Task: estimate the hybrid DFT (HSE06) result for MgMnNi4Au2N2 [I4/mmm] (remark: not the ground state).
Answer: N(E) within ~0.2 eV of EF 0.147 states/eV per atom, spin polarization P close to the Fermi level -17.81 % and maximum local spin moment 3.492 μB

Q: What does DFT (r2SCAN) give for β1-Cu3Al [Fm-3m] (uniaxial strain ε = -1% along [001])?
A: The N(E) within ~0.2 eV of EF is 0.255 states/eV per atom and the average Fermi velocity is 12.23 10⁵ m/s.